DFT results

## KIn<sub>2</sub>PuI<sub>6</sub> in R3
r2SCAN+U results
K 3p orbital occupancy per atom: 6.0
potassium 3p band centre (filled states only, valence band top at zero): -13.76 eV
In 5s orbital occupancy per atom: 2.0
indium 5s band centre (filled states only, valence band top at zero): -2.77 eV
In 5p orbital occupancy per atom: 0.9
Pu 6d orbital occupancy per atom: 2.0